Compound & System & Method & Remark & ¹⁷O NMR quadrupolar coupling parameter C_Q [MHz] \\
\hline
amorphous InGaZnO4 (cooled at 270 K/ps) & O atom (bonded to 1 In, 1 Ga and 1 Zn; 2.74 Å from the defect) at an O vacancy holding one H (charge +1; as H on metal; the missing O was bonded to 2 In, 1 Ga and 1 Zn; nearest metals Ga at 1.8 Å, In at 2.2 Å, In at 2.3 Å, Zn at 2.4 Å and In at 3.6 Å) & HSE06 on r2SCAN geometries & such values missed their lab check; a learned potential made the glass; the sign means little, as η is near 1 & -2.65 \\